Calculated properties

the study of a defect (r2SCAN+rVV10, against HSE06's band edges, with one trapped carrier's self-interaction removed) run on AgCd₂AlTe₄ (I-42m, No. 121), point defect As_Te finished: defect's formation energy in mid-gap, under the growth that favours it = 0.72 eV
the study of a defect (r2SCAN, against HSE06's band edges) run on AgCu₂SbSe₄ (I-42m, No. 121), point defect Niᵢ finished: defect's formation energy in mid-gap, under the growth that favours it = 1.16 eV, interstitial's formation energy in mid-gap, from its element = 0.57 eV
the study of a defect (r2SCAN, against HSE06's band edges) run on Ca₄GeN₄ (P2₁/c, No. 14), point defect Oᵢ finished: defect's formation energy in mid-gap, under the growth that favours it = 3.11 eV, interstitial's formation energy in mid-gap, from its element = -2.33 eV
the study of a defect (r2SCAN, against HSE06's band edges) run on Ag₃PS₄ (Pmn2₁, No. 31), point defect Mgᵢ finished: defect's formation energy in mid-gap, under the growth that favours it = 2.45 eV, interstitial's formation energy in mid-gap, from its element = -0.48 eV
the study of a defect (r2SCAN, against HSE06's band edges) run on HfO2 (Pca21), interstitial Au finished: defect's formation energy in mid-gap, under the growth that favours it = 7.37 eV, interstitial's formation energy in mid-gap, from its element = 7.37 eV
the study of a defect (r2SCAN+rVV10, against HSE06's band edges, with one trapped carrier's self-interaction removed) run on orthorhombic Bi₂Se₃ (Pnma, No. 62), point defect Cu_Bi finished: defect's formation energy in mid-gap, under the growth that favours it = 0.79 eV, defect's formation energy in mid-gap on its cheapest site, under the growth that favours it = 0.79 eV
the study of a defect (r2SCAN, against HSE06's band edges) run on BiNbO₄ (P-1, No. 2), point defect Agᵢ finished: defect's formation energy in mid-gap, under the growth that favours it = 2.17 eV, interstitial's formation energy in mid-gap, from its element = 2.17 eV
the study of a defect (r2SCAN, against HSE06's band edges) run on ordered Ga₀.₅Al₀.₅Sb (R3m, No. 160), point defect Cd_Ga finished: defect's formation energy in mid-gap, under the growth that favours it = 0.24 eV, defect's formation energy in mid-gap on its cheapest site, under the growth that favours it = 0.24 eV
the study of a defect (r2SCAN+rVV10, against HSE06's band edges) run on SnGe7Te8 (R3m), interstitial F finished: defect's formation energy in mid-gap, under the growth that favours it = 0.90 eV, interstitial's formation energy in mid-gap, from its element = -2.55 eV
the study of a defect (r2SCAN, against HSE06's band edges) run on ordered In₀.₅Al₀.₅N (Pmc2₁, No. 26), point defect Mgᵢ finished: defect's formation energy in mid-gap, under the growth that favours it = 2.07 eV, interstitial's formation energy in mid-gap, from its element = 0.67 eV
the study of a defect (r2SCAN+rVV10, against HSE06's band edges, with one trapped carrier's self-interaction removed) run on Te₂SeO₇ (Pmn2₁, No. 31), point defect Sb_Te finished: defect's formation energy in mid-gap, under the growth that favours it = 0.72 eV
the study of a defect (r2SCAN, against HSE06's band edges) run on MgGeP₂ (I-42d, No. 122), point defect Ga_Ge finished: defect's formation energy in mid-gap, under the growth that favours it = 0.51 eV
the study of a defect (r2SCAN, against HSE06's band edges) run on Ag2GeO3 (P212121), O vacancy finished: defect's formation energy in mid-gap, under the growth that favours it = 1.65 eV
the study of a defect (r2SCAN+rVV10, against HSE06's band edges, with one trapped carrier's self-interaction removed) run on Al₂GeTe (I-42d, No. 122), point defect Hg_Al finished: defect's formation energy in mid-gap, under the growth that favours it = 0.83 eV
the study of a defect (r2SCAN+rVV10, against HSE06's band edges) run on SiSe₂ (P2₁/c, No. 14), point defect Sb_Se finished: defect's formation energy in mid-gap, under the growth that favours it = 1.19 eV
the study of a defect (r2SCAN, against HSE06's band edges) run on Y₃InO₆ (R-3, No. 148), point defect Alᵢ finished: defect's formation energy in mid-gap, under the growth that favours it = 2.87 eV, interstitial's formation energy in mid-gap, from its element = -1.05 eV
the study of a defect (r2SCAN+rVV10, against HSE06's band edges) run on N₂SeS₂O₂ (C2/c, No. 15), point defect C_N finished: defect's formation energy in mid-gap, under the growth that favours it = 3.17 eV
the study of a defect (r2SCAN, against HSE06's band edges) run on ZnAlPSe (R3m, No. 160), point defect Pd_Al finished: defect's formation energy in mid-gap, under the growth that favours it = 2.62 eV
the study of a defect (r2SCAN+rVV10, against HSE06's band edges) run on CdSnSb2 (I-42d), interstitial Al finished: defect's formation energy in mid-gap, under the growth that favours it = 1.89 eV, interstitial's formation energy in mid-gap, from its element = 1.47 eV
the study of a defect (r2SCAN, against HSE06's band edges) run on Zr₂ON₂ (C2/m, No. 12), point defect Bi_Zr finished: defect's formation energy in mid-gap, under the growth that favours it = 4.08 eV
the study of a defect (r2SCAN, against HSE06's band edges) run on brookite TiO₂, point defect Co_Ti finished: defect's formation energy in mid-gap, under the growth that favours it = 1.16 eV, defect's formation energy in mid-gap on its cheapest site, under the growth that favours it = 1.16 eV
the study of a defect (r2SCAN+rVV10, against HSE06's band edges) run on realgar (As₄S₄) (P2₁/c, No. 14), point defect N_S finished: defect's formation energy in mid-gap, under the growth that favours it = 2.33 eV
the study of a defect (r2SCAN, against HSE06's band edges) run on CuGe12Si16P3 (P1), interstitial Fe finished: defect's formation energy in mid-gap, under the growth that favours it = 2.25 eV, interstitial's formation energy in mid-gap, from its element = 1.40 eV
the study of a defect (r2SCAN, against HSE06's band edges) run on orthorhombic AgInS₂, point defect P_S finished: defect's formation energy in mid-gap, under the growth that favours it = 1.16 eV
the study of a defect (r2SCAN+rVV10, against HSE06's band edges) run on HoSeBr (Pmmn, No. 59), point defect Beᵢ finished: defect's formation energy in mid-gap, under the growth that favours it = 0.99 eV, interstitial's formation energy in mid-gap, from its element = 0.98 eV
the study of a defect (r2SCAN+rVV10, against HSE06's band edges, with one trapped carrier's self-interaction removed) run on zinc-blende InP (F-43m), Sr on In's site finished: defect's formation energy in mid-gap, under the growth that favours it = 2.33 eV
the study of a defect (r2SCAN, against HSE06's band edges) run on Ca3Al3SbSi2O14 (P321), interstitial Cu finished: defect's formation energy in mid-gap, under the growth that favours it = 2.09 eV, interstitial's formation energy in mid-gap, from its element = 2.09 eV
the study of a defect (r2SCAN, against HSE06's band edges) run on rutile SnO₂, point defect Sᵢ finished: defect's formation energy in mid-gap, under the growth that favours it = 2.98 eV, interstitial's formation energy in mid-gap, from its element = 2.98 eV
the study of a defect (r2SCAN+rVV10, against HSE06's band edges) run on MgHg₂CdSe₄ (I-42m, No. 121), point defect Liᵢ finished: defect's formation energy in mid-gap, under the growth that favours it = -0.10 eV, interstitial's formation energy in mid-gap, from its element = -1.98 eV
the study of a defect (r2SCAN, against HSE06's band edges) run on normal spinel MgAl₂O₄, point defect V_O finished: defect's formation energy in mid-gap, under the growth that favours it = 1.03 eV
the study of a defect (r2SCAN+rVV10, against HSE06's band edges) run on AgIn₃Sb₂Te₂ (P-4m2, No. 115), point defect Coᵢ finished: defect's formation energy in mid-gap, under the growth that favours it = 2.07 eV, interstitial's formation energy in mid-gap, from its element = 1.46 eV
the study of a defect (r2SCAN, against HSE06's band edges, with one trapped carrier's self-interaction removed) run on Ba₅Sc₆O₁₄ (Cmc2₁, No. 36), point defect Alᵢ finished: defect's formation energy in mid-gap, under the growth that favours it = -2.53 eV, interstitial's formation energy in mid-gap, from its element = -3.44 eV